Calculations on a W atom (in CH3F4W; bonded to 4 F and C, and to O of the surface) of the adsorbed product of the step O-WF5* + AlMe3 → O-WMeF4* + AlMe2F (earlier: WF6 binds at O-H and loses F as HF) on α-cristobalite SiO2(101) with 4.9 single silanols per nm² (coverage 0.61 per nm²) with HSE06 ΔSCF on r2SCAN+rVV10 geometries (remark: not checked against measurements; the product may have lower forms; less sure, as electrons probably drifted into a level that the hole pulls down; less sure for a transition metal in a compound) yield a core-level W 4f7/2 binding-energy shift (relative to W bonded to 6 F in gaseous WF6) of -2.90 eV.
Calculations on a W atom (in F5W; bonded to 5 F, and to 2 O of the surface) of reacted WF6 (split into F5W (on Ga and O) and F (on Ga)) on adsorbate-free β-Ga2O3(010) (adsorption density 0.73 nm⁻²) with HSE06 ΔSCF on r2SCAN+rVV10 geometries (remark: not checked against measurements; the surface is metastable, as it has a lower form; other products may be lower; less sure, as electrons probably drifted into a level that the hole pulls down; less sure for a transition metal in a compound) yield a core-level W 4f7/2 binding-energy shift (relative to W bonded to 6 F in gaseous WF6) of -3.04 eV.
With HSE06 ΔSCF on r2SCAN+rVV10 geometries, we obtain for a W atom (in F5W; bonded to 5 F, and to O of the surface) of the adsorbed product of the step O-H* + WF6 → O-WF5* + HF on (0001) surface of 4H-SiC with every top-layer Si atom terminated by a single OH (adsorption density 1.02 nm⁻²) (remark: not checked against measurements; an idealized termination; the product may have lower forms; less sure, as electrons probably drifted into a level that the hole pulls down; less sure for a transition metal in a compound) a core-level W 4f7/2 binding-energy shift (relative to W bonded to 6 F in gaseous WF6) of -4.02 eV.
Calculations on a W atom (in F4W; bonded to 4 F, and to 2 O of the surface) of the adsorbed product of the step WF5* → WF4* + F* (earlier: WF6 dissociates at its bond to F) on clean monoclinic ZrO2(-111) surface (adsorption density 0.75 nm⁻²) with HSE06 ΔSCF on r2SCAN+rVV10 geometries (remark: not checked against measurements; the product may have lower forms; less sure, as electrons probably drifted into a level that the hole pulls down; less sure for a transition metal in a compound) yield a core-level W 4f7/2 binding-energy shift (relative to W bonded to 6 F in gaseous WF6) of -4.42 eV.
Calculations on a W atom (in Cl4W; bonded to 4 Cl, and to 4 W of the surface) of reacted WCl6 (split into Cl4W (on W) and 2 × Cl (on W)) on clean W(110) surface (adsorption density 0.88 nm⁻²) with r2SCAN ΔSCF on r2SCAN+rVV10 geometries (remark: not checked against measurements; other products may be lower; less sure for a transition metal in a compound) yield a core-level W 4f7/2 binding-energy shift (relative to W bonded to 6 Cl in gaseous WCl6, after adding the adsorbate-free surface's work function) of -6.61 eV, an initial-state part of the W 4f7/2 shift (relative to W bonded to 6 Cl in gaseous WCl6, after adding the adsorbate-free surface's work function) of -3.57 eV and a final-state (screening) part of the W 4f7/2 shift (relative to W bonded to 6 Cl in gaseous WCl6, after adding the adsorbate-free surface's work function) of -3.04 eV.
Calculations on a W atom (in F5W; bonded to 5 F, and to O of the surface) of the adsorbed product of the step O-H* + WF6 → O-WF5* + HF on GaAs(110) surface with every topmost Ga capped by one OH and every topmost As by one H (adsorption density 0.74 nm⁻²) with PBEsol ΔSCF on r2SCAN+rVV10 geometries (remark: not checked against measurements; the surface is metastable, as it has a lower form; the product may have lower forms; less sure, as electrons probably drifted into a level that the hole pulls down; less sure for a transition metal in a compound) yield a core-level W 4f7/2 binding-energy shift (relative to W bonded to 6 F in gaseous WF6) of -4.64 eV.
Calculations on a W atom (in Cl3W; bonded to 3 Cl, and to 3 O of the surface) of the adsorbed product of the step O-H* + O-WCl4* → (O)2WCl3* + HCl (earlier: WCl5 binds at O-H and loses Cl as HCl) on hydroxylated α-Al2O3(0001) termination with 15.3 μ-OH/nm² (adsorption density 0.73 nm⁻²) with r2SCAN ΔSCF on r2SCAN+rVV10 geometries (remark: not checked against measurements; the product may have lower forms; less sure, as electrons probably drifted into a level that the hole pulls down; about the mean of a spin-split line; less sure for a transition metal in a compound) yield a core-level W 4f7/2 binding-energy shift (relative to W bonded to 6 F in gaseous WF6) of -7.32 eV and a final-state (screening) part of the W 4f7/2 shift (relative to W bonded to 6 F in gaseous WF6) of -2.18 eV.